Within rev-vdW-DF2, cobalt replacing germanium (Co_Ge) in GeSb2Te4 (No. 160) (1-in-4 replacement) (remark: doubtful: the moment doesn't fit the electron count, so bands are partly filled on this k-mesh) is found to have a net spin moment of the cell of 2.344 μB and a largest spin moment on one atom of 1.440 μB.
Within r²SCAN, zinc replacing nickel (Zn_Ni) in NiCoY2O6 (No. 148) (1-in-4 replacement) is found to have a net spin moment of the cell of 10 μB and a largest spin moment on one atom of 1.509 μB.